Calculated properties

Crystal & Space group & System & Theory & Result \\
\hline
CdCu$_{2}$GeSe$_{3}$Te & No. 8 & - & PBEsol & bulk modulus K 62 GPa \\
ClO$_{2}$SbSr & No. 63 & - & r²SCAN & formation energy per atom -2.3 eV per atom \\
Be2Zn3S4Se & I-4m2 & - & PBEsol & hole effective mass (harmonic mean over directions) 0.412 mₑ; Hill shear modulus 42.40 GPa; Young's modulus E in the Hill approximation 108.5 GPa; single-crystal elastic constant C11 146.2 GPa; single-crystal elastic constant C12 34.30 GPa \\
Al$_{4}$As$_{2}$InSb$_{3}$ & No. 8 & - & r²SCAN & hole effective mass (harmonic mean over directions) 0.207 mₑ \\
LaCuC2 & Cmcm & - & r²SCAN & mean atomic volume 14 Å³ per atom \\
HfS$_{3}$Se$_{5}$V$_{3}$ & No. 6 & at the lattice parameters of HfPt$_{3}$S$_{3}$Se$_{5}$ & HISS & calculated bandgap 0.0 eV \\
AgCuSe$_{2}$SiTe$_{2}$Zn & No. 1 & - & HSE06 & calculated bandgap 1.6 eV \\
MgSc2SnO6 & R3 & - & RPA@r2SCAN & formation energy per atom -3.1 eV per atom \\
Ca$_{5}$SSe$_{4}$ & No. 71 & - & r²SCAN & formation energy per atom -2.4 eV per atom \\
FrNa$_{4}$Br$_{5}$ (francium sodium bromide) & No. 71 & - & PBEsol & formation energy per atom -1.6 eV per atom \\
C15 TaV$_{2}$ & No. 227 & - & rMS-RPBEl & density of states within about 0.2 eV of the Fermi energy 1.530 states/eV per atom \\
HgLi$_{2}$SeSnTe$_{3}$ & No. 8 & - & PBEsol & density ρ 5.469 g/cc; mean nearest-neighbour distance 2.608 Å; lattice constant a 8.734 Å; lattice parameter b 8.926 Å; c-axis length 7.535 Å; angle β between the conventional lattice vectors a and c 124.7 degrees \\